First-principles data

formula  space group  system  functional  remark  result
BaSnHf$_{2}$O$_{6}$  Pmm2, No. 25  -  r2SCAN  doubtful: the cell is unstable against strain in DFT  incompressibility 156 GPa
Sb2SeTe2  R3m  -  PBE+D3(BJ)  -  density 6.494 g/cm3; average nearest-neighbor distance 2.953 Å; cell parameter a 4.190 Å; cell length c 29.15 Å; min. NN distance for Sb 2.842 Å
ordered Hg$_{0.5}$Zn$_{0.5}$Te  P$\bar{4}$m2, No. 115  -4.5% uniaxial deformation along [001]  PBE  without LO-TO splitting  highest-frequency Γ mode without LO–TO splitting 162 1/cm
ZrW$_{2}$TiSi$_{4}$  Pmm2, No. 25  external pressure of 8 GPa  r2SCAN  -  maximum distance from Si to its first-shell neighbors 3.147 Å; relative change in volume ΔV/V$_{0}$ -4.490 %
SnPI  P3m1, No. 156  -  r²SCAN+rVV10  -  enthalpy of formation -0.2 eV/atom
Ag3CuNi2Sn2  Pm  -  PBEsol  -  density 9.993 g/cm3; average nearest-neighbor distance 2.671 Å; cell parameter a 4.648 Å; unit-cell edge length b 4.447 Å; cell length c 5.965 Å; conventional-cell β 90.41 degrees
Sr$_{2}$PbTiO$_{6}$  I4/m, No. 87  -  RPBE  doubtful: it includes the strain energy of another functional's geometry  enthalpy of formation -2.2 eV/atom
In$_{2}$BAlN$_{4}$  I$\bar{4}$, No. 82  -  PBEsol  -  hole effective mass (harmonic mean over directions) 1.066 m_0